DFT results

Compound, Space group, Theory, Calculated energy band gap [eV]
monoclinic Ca₂CuGa₂, C2/m, r2SCAN, 0.00
trigonal TlGaUBr₆, P3̄1c, HSE06, 2.20
monoclinic CsFeCrCl₆, C2, HSE06, 2.72
tetragonal Ba₂ZrSe₄, I4/mmm, HSE06, 0.90
Lu11Y5O24, P1, HSE06, 5.42
monoclinic CH₆BeCl₃P, Pc, HSE06, 6.71
rhombohedral Mg₃NpO₆, R3̄, HSE06, 4.15
orthorhombic Ag₃NbSe₂S₂, Cmm2, HSE06, 2.28
trigonal CuMnRhO₆, P3̄1c, r2SCAN, 0.06
monoclinic ScUCl₆, C2/m, HSE06, 2.00
monoclinic Ag₃SeS, C2/m, r2SCAN, 0.00
tetragonal molybdenum iron boride (Mo₂FeB₂), P4/mbm, r2SCAN, 0.00